First-principles data

[DFT-r2SCAN] Ge2SiS6 [Ibam]: dE_g/dP = 54.0 meV/GPa, calculated volume deformation potential of the band gap aV = -1.55 eV, bulk modulus under hydrostatic loading = 28.7 GPa
[DFT-r2SCAN] Ta2FeNi [Amm2]: calculated band gap including spin-orbit coupling = 0.00 eV
[DFT-HSE06] Th2S5 [Pbcn]: calculated energy band gap = 2.7 eV
[DFT-HSE06] TlMnBr4 [P-1]: calculated energy band gap = 0.9 eV
[DFT-r2SCAN] Zr4PtAu3 [Cm]: bulk modulus under hydrostatic loading = 146 GPa
[DFT-r2SCAN] LaRu2B6 [Immm]: La 5d partial density of states at the Fermi level per eV per La atom = 0.17, La 4f partial density of states at the Fermi level per eV per La atom = 0.12, Ru 4d partial density of states at the Fermi level per eV per Ru atom = 0.77, B 2p partial density of states at the Fermi level per eV per B atom = 0.16
[GW (G0W0 from r²SCAN)] Mg3CdSe4 [P-43m]: calculated energy band gap = 3.8 eV
[DFT-r2SCAN] Zr2FeZn [P4/mmm]: D(EF) = 0.60 per eV per atom
[DFT-r2SCAN] lithium nitridotungstate [P42/nmc]: elastic stiffness constant C11 = 195 GPa, elastic stiffness constant C12 = 53.0 GPa, elastic stiffness constant C13 = 36.7 GPa, elastic stiffness constant C33 = 169 GPa, elastic stiffness constant C44 = 70.2 GPa, elastic stiffness constant C66 = 83.3 GPa
[DFT-r2SCAN] Sc13Sn2 [P-1], 119Sn Mössbauer spectrum: Sn Mössbauer shift δ (w.r.t. CaSnO3 or SnO2) = 1.75 mm/s, QS(Sn) = 0.35 mm/s, Vzz at the Sn nucleus = -4.03 ×10²¹ V/m², asymmetry parameter of the electric field gradient at Sn = 0.46
[DFT-r2SCAN] NbMn4P2 [P42/mnm]: ⟨q_Bader⟩(Nb) = 1.29 e, ⟨q_Bader⟩(Mn) = 0.33 e, ⟨q_Bader⟩(P) = -1.30 e
[DFT-HSE06] BeMnSi2O6 [C2/c]: calculated energy band gap = 5.1 eV
[DFT-r2SCAN] Bi2IrO6 [P42/mnm]: formation enthalpy = -1.0 eV per atom
[DFT-r2SCAN] Ba2SrMg2 [Cmmm]: Ba 5d partial density of states at the Fermi level per eV per Ba atom = 1.11, Sr 4d partial density of states at the Fermi level per eV per Sr atom = 1.00
[r²SCAN+U] K2UBr5 [Pnma]: net magnetization = 0.4 μB per atom
[DFT-r2SCAN] YZr2Ti2 [P4/mbm]: Y 4d electron count per atom (filled states) = 2.0, centroid of the occupied Y 4d PDOS (EF = 0) = -1.40 eV, Zr 4d electron count per atom (filled states) = 3.2, centroid of the occupied Zr 4d PDOS (EF = 0) = -1.27 eV, Ti 3d electron count per atom (filled states) = 2.9, centroid of the occupied Ti 3d PDOS (EF = 0) = -1.12 eV